N in place of O near the interface of amorphous SiO2 atop amorphous InGaZnO4 in model 2 (within non-crystalline InGaZnO4, 1.5 Å from interface no. 1) was studied in r²SCAN (remark: one site in one model; the glass itself may hold the carrier; the defect moves or rebonds away from this site; an unsure charge correction; the same calculation in HSE06 missed its lab check), where its (+4/+1) charge transition level above the VBM of amorphous InGaZnO4 equals 0.97 eV and its (+4/0) charge transition level above the VBM of amorphous InGaZnO4 equals 0.97 eV.